Calculated properties

| Formula | Symmetry | Case | Functional | Remark | Relative energy taking the R-3m atomic ordering with 100% unlike-species pairs as zero [meV atom⁻¹] |
|---|---|---|---|---|---|
| FeCu2Al4 | R-3m | R-3m order with 50% unlike pairs | vdW-DF-cx | doubtful: it includes the strain energy of another functional's geometry | 51.21 |
| MgScAu4Zn2 | R3m | R3m order with 50% unlike pairs | MACE-MPA-0 (machine-learned potential) | - | 31.65 |
| TiW2Mo4Al | R-3m | R-3m order with 50% unlike pairs | r2SCAN+rVV10 | doubtful: it includes the strain energy of another functional's geometry | 30.66 |
| TiNb2Ru4Al | R-3m | R-3m order with 50% unlike pairs | SevenNet-l3i5 (machine-learned potential) | - | 52.74 |